First-principles data

formula	symmetry	system	functional	remark	result
amorphous ternary oxide containing indium and zinc in a mole ratio of 1 to 5	-	O atom (bonded to 1 In and 3 Zn at 1.97 to 2.11 Å), quenched structure 4, no defects	HSE06 on r²SCAN geometries	such values missed their lab check; a learned potential made the glass	electric quadrupole coupling constant C_Q of the O-17 nucleus 3.31 MHz
aqueous [Ru(C2H3O2)3(H2O)3]	-	octahedral, doublet, ligand bound by 3 carboxyl O; ligand, in any protonation state: acetate	ωB97M-V/SMD//B3LYP-D4 with no outer waters	-	WBI_min(Ru–O_carboxyl) 0.41; largest ruthenium–carboxyl oxygen Wiberg bond order 0.46; WBI_min(Ru–OH2) 0.34; max Wiberg BO for Ru–aqua bonds 0.36
α-quartz GeO$_{2}$	-	nearest-neighbor Si$_{\mathrm{Ge}}$–Al$_{\mathrm{Ge}}$ pair, net charge +1, spin quantum number 1, approx. C1 local symmetry	PBEsol on HSE06 geometries	-	total net spin on aluminum atoms -0.01 electrons; total net spin on germanium atoms -0.02 electrons; total net spin on oxygen atoms 2.04 electrons; total net spin on silicon atoms -0.01 electrons
AlH(N(CH3)2)2 adsorbed on Al-terminated D023-ZrAl3(110)	-	-	rev-vdW-DF2	this method missed its lab check	ΔE$_{ads}$ (negative for stable adsorption) -3.05 eV; ΔE$_{f}$ [Al(s), CH$_{4}$(g), NH$_{3}$(g), H$_{2}$(g) reference] 0.60 eV
rock salt MgO	-	nearest-neighbor H$_{\mathrm{i}}$–Ga$_{\mathrm{Mg}}$ pair, lowest-energy configuration for each charge state	r2SCAN meta-GGA	the pair may not be bound; not checked against measurements	lowest diagonal component of the elastic dipole tensor in its principal axes, for charge state +2 and a Fermi level at the valence band edge (positive if it swells the crystal) 2.4 eV; elastic dipole P$_{mid}$ (intermediate eigenvalue, positive for outward expansion of the crystal), charge +2, E$_{F}$ = VBM 8.1 eV; highest elastic dipole principal value for the defect with charge +2, Fermi level at the top of the valence band (expansion positive) 8.1 eV
reaction Al(N(CH3)2)2(Me-amd)* → Al(N(CH3)2)(Me-amd)* + N(CH3)2* on Al-terminated Ni2Al3(10-11)	-	Me-amd: N,N'-dimethylacetamidinate	r²SCAN+rVV10//rev-vdW-DF2	the same calculation in rev-vdW-DF2 missed its lab check; the barrier may be far too high, as the path may not begin at the reactant's lowest pose	transition-state energy relative to the adsorbed reactant 0.92 eV; TS energy vs. gas-phase reactant -2.50 eV
diffusion of the pair of substitutional Cu and a vacancy on Ta sites along the (10-13) twin boundary in WC-type TaN	-	-	r2SCAN meta-GGA	not checked against measurements; not relaxed in its magnetic state	point-defect segregation energy from bulk TaN (negative if exothermic) -3.14 eV
GaF3(01-12) with one added GaF3 unit	-	ligand transfer F* + Hhfac → hfac* + HF, which hands hfac to the added Ga atom (originally bonded to 6 F), 2.01 nm² cell	transition-state theory on ωB97M-V//r²SCAN+rVV10	r2SCAN+rVV10 missed its lab check on barriers; a bond has opened before the start, over an unknown barrier; a lower path may exist; a surface atom is also pulled from its site; the barrier may be largely the molecule's release from another site	log10(k/s⁻¹) from the adsorbed state at 150 °C 4.6; log10(k/s⁻¹) from the adsorbed state at 250 °C 6.4; log10(k/s⁻¹) from the adsorbed state at 350 °C 7.6
a perfect crystal of bcc Mo	-	pulled normal to (110) at 0 K with the lateral lattice held and no shear, in its smallest cell, which allows no slip	RPBE	not checked against measurements	ideal tensile strength (maximum normal stress) 40.9 GPa
amorphous Ga-Zn oxide (Ga:Zn = 2:1)	-	Zn atom (neighbours O at 1.96, 1.98, 1.98, 2.02 and 2.36 Å; nearest metal Ga at 3.07 Å; 2.06 Å from the defect) at an O vacancy with one H 3.6 Å away (charge 0; as H on metal; the missing O was bonded to 2 Ga and 1 Zn; the metals nearest to the vacant site are Ga at 1.6 Å, Ga at 1.8 Å, Zn at 2.1 Å, Ga at 3.2 Å and Ga at 3.3 Å)	r2SCAN meta-GGA	a learned potential made the glass; this form is never the stable one in HSE06	s contribution to the local spin moment in the PAW sphere -0.001 electrons; α minus β p-electron population in the atom's PAW sphere -0.001 electrons; d-projected spin population within the atomic PAW sphere 0.001 electrons
added Al atom in a-Hf$_{2}$Si$_{2}$O$_{5}$N$_{2}$	-	charge q = +1, average of all cells	HSE06 on r²SCAN geometries	not checked against measurements; a learned potential made the glass; a lower path may be missing; charge or spin leaves the guest in some cells	activation barrier for moving 10 Å from the ground-state site 3.72 eV
amorphous Ga-Zn oxide (Ga:Zn = 1:2)	-	O atom (bonded to 1 Ga and 3 Zn at 1.84 to 2.09 Å), defect-free, quenched sample 7	r2SCAN meta-GGA	such values missed their lab check; a learned potential made the glass	electric quadrupole coupling constant C_Q of the O-17 nucleus 3.44 MHz; η$_{Q}$ 0.81
zircon-type HfSiO$_{4}$	-	vanadium-for-Si substitution	r²SCAN with HSE06 band edges	less sure for a partly filled d or f shell; the host's gap may be too narrow; this method missed its lab check	transition level ε(+/0) measured from the VBM 3.52 eV; transition level ε(+/0) measured down from the CBM 3.72 eV; transition level ε(0/−) measured from the VBM 4.39 eV; transition level ε(0/−) measured down from the CBM 2.85 eV; transition level ε(−/2−) measured from the VBM 6.54 eV; transition level ε(−/2−) measured down from the CBM 0.70 eV
pristine Al(111)	-	surface Al atom (bonded to 6 Al, and to N of the adsorbate; 0.9 Å above the adsorbate-free surface's top heavy atom) beside intact adsorbed HfCp(NMe2)3, coverage = 0.91/nm2	r²SCAN ΔSCF on r²SCAN+rVV10 geometries	its lab check passed, but had no case like this	Al 2p3/2 BE (vs. E$_{F}$, one-point calibration to experiment) 73.09 eV; E$_{B}$(Al 2p3/2) − E$_{B}$(substrate Al 2p3/2) 0.44 eV; Al 2p3/2 core-level shift excluding final-state screening, relative to the same line of the substrate 0.50 eV; Al 2p3/2 core-level shift from the substrate line (final-state part only) -0.06 eV
first transition state in the aqueous cleavage of the Si-Si bond of SiHF2-SiH3 (a cluster model of silicon) by HF with H3O⁺	-	3 further explicit waters, etchant at 1 mol/L, its parts already together, associative path; at this point: Si-F forms	ωB97M-V/SMD//B3LYP-D4	-	Wiberg bond index of the Si–Si bond to the leaving group 0.95; partial charge on the central Si from IAO population analysis 1.32 e; IAO charge q(Si) of the leaving atom 0.35 e; Wiberg bond index of the forming Si–F bond 0.17
V_As + O near the Al$_{2}$O$_{3}$/In$_{0.5}$Ga$_{0.5}$As(001) interface with cation termination	-	2.0 Å from interface 1 into the In$_{0.5}$Ga$_{0.5}$As, whose upper (001) face is cation-terminated and abuts Al$_{2}$O$_{3}$	HSE06 hybrid DFT	one site in one model; one charge is only metastable; includes a wider rearrangement of the stack; this method missed its lab check	+1/0 trap level above the In$_{0.5}$Ga$_{0.5}$As valence band edge 1.04 eV; +1/-1 trap level above the In$_{0.5}$Ga$_{0.5}$As valence band edge 0.86 eV; 0/-1 trap level above the In$_{0.5}$Ga$_{0.5}$As valence band edge 0.68 eV
the reaction CH2CHCH* → CH2CCH* + H* on Al/Rh-terminated RhAl(110) precovered with 5.9 Al(CH3) per nm²	-	1.01 nm² cell	r²SCAN+rVV10//rev-vdW-DF2	the same calculation in rev-vdW-DF2 missed its lab check on clean surfaces' barriers; the barrier may be far too high, as the path may not begin at the reactant's lowest pose; the layer rearranges into a higher form than its reference, and a lower one may exist; only an estimate, as no saddle converged	ΔE$_{TS}$ relative to the clean surface (gas-phase reference for both) 2.14 eV
single Sb dopant replacing a host atom 0.3 Å under the Ru(10$\bar{1}$1) surface	-	-	rev-vdW-DF2	this method missed its lab check on pure metals	E$_{form}$(Sb_Ru) with respect to SbH$_{3}$(g) − 3/2 H$_{2}$(g) and solid Ru -3.02 eV; segregation energy ΔE$_{seg}$ referenced to a like site 4.4 Å beneath the surface (negative values favour this site) -2.52 eV
α-cristobalite SiO2(101) with 4.9 single silanols per nm²	-	reaction O-AlH2(NMe3)* + NH3 → O-AlH(NH2)(NMe3)* + H2 (co-reactant's ligand exchange; following O-H* + AlH3(NMe3) → O-AlH2(NMe3)* + H2; the grafted Al is bonded to one O of the surface), 1.63 nm² cell	transition-state theory on r²SCAN+rVV10	this method missed its lab check on barriers; a barrierless path may exist	log10(k/s⁻¹) from the adsorbed state at 300 °C 8.4; log10(k/s⁻¹) from the adsorbed state at 400 °C 9.0
Cs single atom + V_Se(top) in free-standing InSe monolayer	-	-	r²SCAN+rVV10	not checked against measurements; may not be converged	through-layer migration barrier for an atom landing on the upper face, relative to its landing site 3.53 eV; E$_{a}$ for penetration of the sheet from below, from the landing site 3.67 eV
the reaction Si3H8* → SiH3SiH2* + SiH3* on Si-terminated Mo3Si(110) precovered with 17.0 O per nm²	-	1.35 nm² cell	harmonic transition-state theory on r²SCAN+rVV10//rev-vdW-DF2	the same calculation in rev-vdW-DF2 missed its lab check on clean surfaces' barriers; the layer has a lower arrangement that the search missed; the surface itself rearranges; the program warned about an electronic state; counts from the reactant's rearranged layer; the top may be too high, as its layer is in a higher form than the reactant's; the search may have missed a lower arrangement of the layer; may include a further rebuilding of the surface; no saddle, and the path may rise further	log10 of the unblocked reaction probability per gas-surface encounter at 300 °C (no blocking by the layer) -25.3
a-InGaZnO$_{4}$ dosed with 1.7 HCl per nm², starting from the bare surface	-	recoil ejection of Cl from the surface, 1.16 nm² slab at 0 K, Cl launched at 5.158 eV along the outward normal from 0.61 Å below the top atom, 1 bond to substrate Ga, single run	r²SCAN molecular dynamics	a learned potential made the glass	restoring force on the chlorine atom at t = 115.3 fs 0.15 eV/Å
BN	P6$_{3}$/mmc, hexagonal	hexagonal layered structure stretched along [10$\bar{1}$0], all other stress components relaxed	r²SCAN+rVV10	-	energy relative to the unstrained structure at 1% tensile strain 2.4 meV atom⁻¹; energy relative to the unstrained structure at 2.5% tensile strain 14.7 meV atom⁻¹; energy relative to the unstrained structure at 5% tensile strain 56.7 meV atom⁻¹; energy relative to the unstrained structure at 7.5% tensile strain 122.8 meV atom⁻¹; energy relative to the unstrained structure at 10% tensile strain 209.2 meV atom⁻¹; energy relative to the unstrained structure at 12.5% tensile strain 311.7 meV atom⁻¹
amorphous In-Ga-Zn oxide (In:Ga:Zn = 2:1:2)	-	O atom (bonded to 1 Ga and 2 Zn; to 1 In, 1 Ga and 1 Zn without the defect; 3.29 Å from the defect) at interstitial H (charge -1; as a hydroxyl; nearest metals Zn at 2.4 Å, In at 2.5 Å, Zn at 2.7 Å, In at 2.9 Å and In at 3.0 Å)	LAK on r²SCAN geometries	such values missed their lab check; a learned potential made the glass; it may ionize in a larger cell; metals trap two of the electrons, and in HSE06 such forms are almost never as stable as charge +1	electric quadrupole coupling constant C_Q of the O-17 nucleus 4.61 MHz
wurtzite GaN	-	La$_{\mathrm{Ga}}$, q = +1, S = 1/2, no electron-phonon scattering, defect density 1e20 cm⁻³, orientational average	HSE06 (partly with r²SCAN force constants) + T-matrix and Boltzmann transport	the same calculation in r2SCAN missed its lab check on dopants that give free carriers; the defect's scattering is probably a little low; leaves out scattering by the defect's spin or reorientation; rough, as its electronic state depends on the k-points	κ$_{ph}$ at 300 K for a 20 nm phonon-boundary scattering length 15.4 W m-1 K-1; κ$_{ph}$ at 300 K for a 100 nm phonon-boundary scattering length 30.1 W m-1 K-1; κ$_{ph}$ at 300 K for a 1000 nm phonon-boundary scattering length 45.9 W m-1 K-1
baddeleyite-type HfO$_{2}$	-	nearest-neighbor Ta$_{\mathrm{Hf}}$–Si$_{\mathrm{Hf}}$ pair, charge 0, spin 1/2, about C1 symmetry, nucleus: O with 3 Hf at 2.06 to 2.14 Å, 2.72 Å from the atom with the most spin	PBEsol on HSE06 geometries	-	¹⁷O hyperfine coupling (A$_{xx}$ + A$_{yy}$ + A$_{zz}$)/3 -30.3 MHz; uniaxial hyperfine constant b of the oxygen-17 nucleus (A∥ = a + 2b) -3.07 MHz; ¹⁷O C$_{Q}$ -0.99 MHz; ∫(ρ↑ − ρ↓) dV over the atom's Voronoi cell 0.039 electrons
B* on Ir(100)	-	B areal density 1.7 nm⁻², minimum-energy site	rev-vdW-DF2	the real surface reconstructs, unlike this one	lowest of the three vibrational frequencies of B (host atoms fixed) 379 cm⁻¹; middle of the three vibrational frequencies of B (host atoms fixed) 570 cm⁻¹; B local vibrational mode (LVM) frequency, highest of three, host frozen 573 cm⁻¹
PtAl	P213	free-standing 0.73 nm thick (100) film, 6 atomic layers, both faces Al/Pt-terminated and cut 0.92 Å above the next Al/Pt layer, with 4.2 O atoms/nm² adsorbed in an ordered layer on the top face	r2SCAN meta-GGA	this method missed its lab check on elements' work functions	average work function of the top and bottom surfaces 4.93 eV
SiH$_{2}$F$_{2}$···AlH$_{2}$F product complex formed by gas-phase ligand exchange between SiHF$_{3}$ and AlH$_{3}$	-	multiplicity = 1	ωB97X-D3(BJ)	-	relative entropy at 298 K and 1 bar (vs. separated reactants) -133.1 J/(mol K); internuclear distance R(F–Al) of the additional bond between the two reactant fragments 1.98 Å; bond order (Mayer) of the additional F···Al bonding interaction between the reactants 0.36; Hirshfeld partial charge summed over the first reactant's atoms -0.09 e
hydroxylated α-Al$_{2}$O$_{3}$(0001) termination with 15.3 μ-OH/nm²	-	Ru atom (in a molecule with no bond to the surface; bonded to 10 C) of intact adsorbed Ru(EtCp)2, coverage = 0.73/nm2	r²SCAN ΔSCF on r²SCAN+rVV10 geometries	not checked against measurements; less sure for a transition metal in a compound	core-level Ru 3d5/2 binding-energy shift (relative to Ru bonded to 10 C in gaseous Ru(EtCp)2) -0.77 eV; initial-state part of the Ru 3d5/2 shift (relative to Ru bonded to 10 C in gaseous Ru(EtCp)2) -0.09 eV; final-state (screening) part of the Ru 3d5/2 shift (relative to Ru bonded to 10 C in gaseous Ru(EtCp)2) -0.68 eV
H-terminated Si(100)-(2×1) (one H per dimer atom)	-	band of the Si-H stretch of SiH bonded to three Si (one mode per cell) at the reacting site before the step Si-H* + B2H6 → Si-B2H5* + H2, slab model with a cell area of 1.2 nm²	rev-vdW-DF2	not checked against measurements	IR band intensity per simulation cell (electric field along the surface normal) 17 km/mol
atomic nitrogen adsorbate on unpassivated IrO$_{2}$(110)	-	adsorbate loading of 0.83 per nm²	RPBE	the same calculation in r2SCAN+rVV10 missed its lab check; the thin slab distorts; at best metastable, as a reacted form is lower in r2SCAN+rVV10; a bond of the surface opens	binding energy to the surface (negative if bound) -3.80 eV; adsorption energy with respect to 1/2 N$_{2}$(g) 1.26 eV